First-principles data

r²SCAN with HSE06 band edges run on cubic K2LiGaF6 (No. 225), vacancy on the F sublattice finished: ZPL (h⁺ capture at q = 0) = 6.19 eV, relaxation energy for hole capture in charge state 0 = 2.39 eV, avg. phonon energy (h⁺ capture at q = 0) = 45 meV, lower bound on the electron–phonon coupling strength (Huang–Rhys S) for hole capture at defect charge 0 = 53.1, classical barrier for nonradiative hole capture in charge state 0 = 1.51 eV, peak photon energy emitted if hole capture by the 0 charge state is radiative = 3.80 eV
r²SCAN with HSE06 band edges run on Sc2TeO6 (P42/mnm), F on O's site, site 4f at 0.29 0.29 0, in the growth that favours it most finished: defect formation energy E^f for a mid-gap Fermi level = 0.70 eV
r²SCAN+rVV10 with HSE06 band edges run on tetragonal ordered Hg0.5Cd0.5Te (No. 115), Li incorporated on the Cd sublattice, in the growth that favours it most finished: defect formation energy E^f for a mid-gap Fermi level = 0.30 eV
HSE06 run on orthorhombic DyAgSe2 (No. 19), (001) face, top layer Se, then DyAg, Se and Se, from the bulk band edges (remark: 4f levels left out) finished: VBM depth below vacuum = 6.35 eV
r²SCAN with HSE06 band edges run on CuGeAsS (R3m), Cr on Cu's site (remark: further charges may be stable) finished: unpaired-electron count n_unp at a net charge of +1 = 4
HSE06 run on θ-alumina, Hf–N defect pair (Hf(Al)–N(O)) finished: E(2+/+) - E_VBM = 0.79 eV, E_CBM - E(2+/+) = 5.78 eV, E(+/0) - E_VBM = 1.53 eV, E_CBM - E(+/0) = 5.04 eV, E(0/-) - E_VBM = 6.16 eV, E_CBM - E(0/-) = 0.41 eV
r²SCAN+rVV10 run on monoclinic Ba6Se5S (No. 12) finished: formation energy relative to the convex hull = 3 meV atom⁻¹, cohesive energy = 4.90 eV per atom, mass density = 4.88 g/cm^3
r²SCAN with HSE06 band edges run on M-terbium tantalate, F incorporated on the O sublattice, site 8f at 0.16 0.29 0.66 finished: ZPL (h⁺ capture at q = 0) = 4.38 eV, relaxation energy for hole capture in charge state 0 = 1.03 eV, avg. phonon energy (h⁺ capture at q = 0) = 74 meV, lower bound on the electron–phonon coupling strength (Huang–Rhys S) for hole capture at defect charge 0 = 13.9, classical barrier for nonradiative hole capture in charge state 0 = 2.75 eV, peak photon energy emitted if hole capture by the 0 charge state is radiative = 3.36 eV
r²SCAN with HSE06 band edges run on gamma-calcium orthogermanate, Al incorporated on the Ge sublattice (remark: further charges may be stable) finished: E(0/-) - E_VBM = 2.04 eV, E_CBM - E(0/-) = 3.42 eV
r²SCAN+rVV10 run on orthorhombic Y3GaS (No. 63), (001) face, top layer half a plane of YGa, then Y finished: change in distance of the outermost Y atoms from the slab midplane on relaxation = -0.07 Å, change in distance of the outermost Ga atoms from the slab midplane on relaxation = -0.52 Å
r2SCAN run on tetragonal Nb6MoMn (No. 139), (101) face, top layer Nb, then Nb and Mn finished: work function = 3.72 eV
r2SCAN run on triclinic PtAuF6 (No. 2), (100) face, top layer half a plane of AuF2, then F, from the bulk band edges finished: VBM depth below vacuum = 8.27 eV
r²SCAN+rVV10 run on tetragonal Zn3BeTe4 (No. 121), (102) face, top layer Te, then Zn3BeTe2, from the bulk band edges finished: VBM depth below vacuum = 5.40 eV
HSE06 run on CdMgTe (Cd fraction 0.743) (No. 216), chemically disordered alloy finished: calculated Eg^SOC = 1.72 eV, calculated Eg bowing factor = 0.22 eV
r²SCAN+rVV10 with HSE06 band edges run on Mg4SnSe6 (Cc), Sn on Mg's site, site 4a at 0.13 0.1 0.79 (remark: further charges may be stable) finished: FWHM at 300 K of the luminescence from electron capture by a centre of charge +1 = 0.39 eV
HSE06 run on monoclinic bismuth pyrotitanate (No. 12), Sn incorporated on the Bi sublattice finished: E(+/-) - E_VBM = 2.57 eV, E_CBM - E(+/-) = 1.29 eV
HSE06 run on monoclinic IGZO (No. 10), W–vacancy defect pair (W(In)–V(Zn)), an ordered alloy (remark: the host may rearrange around v_Zn(0)) finished: pairing energy (neutral pair from neutral constituents, positive = bound) = 4.92 eV
PBE0 run on tetragonal hafnium silicate (No. 141), Si–Si defect pair (Si(Hf)–Si(Hf)) (remark: some electrons of Si_Hf–Si_Hf(-4) may be the host's own; Si_Hf–Si_Hf(-4) may not be converged) finished: E(2-/4-) - E_VBM = 7.15 eV
HSE06 run on tetragonal Hg3BeS4 (No. 121), (102) face, top layer S, then Hg3BeS2, from the bulk band edges finished: VBM depth below vacuum = 6.32 eV
r²SCAN with HSE06 band edges run on monoclinic Bi2MgO4 (No. 12), Al incorporated on the Mg sublattice (remark: further charges may be stable) finished: E(+/-) - E_VBM = 3.21 eV, E_CBM - E(+/-) = 0.02 eV
r2SCAN run on trigonal Na2BaMg(PO4)2 (No. 147), (01-12) face, top layer O, then NaO, from the bulk band edges finished: VBM depth below vacuum = 6.95 eV
HSE06 run on CsAu3Se2 (P-3m1), (0001) surface, ending in half a plane of Cs over Se, from the bulk band edges finished: VBM depth below vacuum = 4.32 eV
HSE06 run on tetragonal AgIn5Se8 (No. 111), Se on the In site, site 4m at 0 0.5 0.25 finished: E(+/0) - E_VBM = 0.23 eV, E_CBM - E(+/0) = 0.95 eV, E(0/-) - E_VBM = 0.62 eV, E_CBM - E(0/-) = 0.56 eV
r2SCAN run on λ-WFe2, (10-11) face, top layer W, then WFe finished: work function = 4.40 eV
r2SCAN run on alpha-quartz silica, S–vacancy defect pair (S(O)–V(Si)) (remark: S_O–v_Si(-4) may not be converged) finished: metastable E(3-/4-) - E_VBM = 5.65 eV
HSE06 run on α-quartz germanium dioxide (No. 152), Al–Y defect pair (Al(Ge)–Y(Ge)) (remark: Al_Ge–Y_Ge can rearrange into a lower defect; the host may rearrange around Al_Ge–Y_Ge(+2)) finished: E(2+/0) - E_VBM = 0.23 eV, E_CBM - E(2+/0) = 5.24 eV
r²SCAN with HSE06 band edges run on rhombohedral samarium oxyfluoride, Mg incorporated on the Sm sublattice (remark: further charges may be stable) finished: zero-phonon energy for electron capture at a centre of charge 0 = 4.82 eV, Franck–Condon relaxation energy on electron trapping by the 0 charge state = 1.69 eV, mean energy of the phonons coupled to electron capture by a center of charge 0 = 47 meV, HR factor S, lower limit (e⁻ capture, charge state 0) = 36.2, classical energy barrier to non-radiative electron capture by the defect in charge state 0 = 1.44 eV, emission peak energy for radiative electron capture in charge state 0 = 3.13 eV
r2SCAN run on m-zirconia, Mg–Si defect pair (Mg(Zr)–Si(Zr)) (remark: some electrons of Mg_Zr–Si_Zr(-3) may be the host's own) finished: pairing energy ((Mg(Zr)–Si(Zr)) (q = -3) formed from Mg(Zr) (q = -2) + Si(Zr) (q = -1), positive = bound) = 0.26 eV
r2SCAN run on orthorhombic Fe3Al2Si4 (No. 63), (001) face, top layer half a plane of Si, then Al finished: work function = 4.86 eV
r2SCAN run on orthorhombic copper germanium selenide (No. 44), Cu–Ge antisite pair, charge: 0 finished: formation energy of a close antisite pair = 1.17 eV
HSE06 run on orthorhombic Ba2YGaTe5 (No. 36), Fe incorporated on the Ga sublattice finished: E(0/-) - E_VBM = 0.44 eV, E_CBM - E(0/-) = 0.64 eV
r²SCAN with HSE06 band edges run on orthorhombic MgSi2B12 (No. 62), Ge incorporated on the Si sublattice, site 4c at 0.42 0.25 0.1, in the growth that favours it most finished: defect formation energy E^f for a mid-gap Fermi level = 0.03 eV